amorphous WO3, Ta on W's site, mean over sites | DFT-HSE06 (remark: this method missed its lab check; a learned potential made the glass) | vertical defect level above E_v, charge state 0 to -1: 3.03 eV | E_C − E_t, vertical transition 0 → -1: 0.74 eV
glassy AlN, B substitutional on Al, avg. over sites | DFT-HSE06 (remark: this method missed its lab check in oxides; a learned potential made the glass; only 1 of 6 sites gave a value) | vertical defect level above E_v, charge state +1 to 0: 1.93 eV | E_C − E_t, vertical transition +1 → 0: 1.46 eV